Simulation summary

Formula  Space group  System  Theory  Remark  Change in the fault energy per 1% of sites (estimated for a dilute random solution) [mJ/m²]
hexagonal hafnium  No. 194  Os substituting for Hf at the I2 intrinsic stacking fault on (0001)  r²SCAN  this method missed its lab check; a lower structure may be missing  -7.9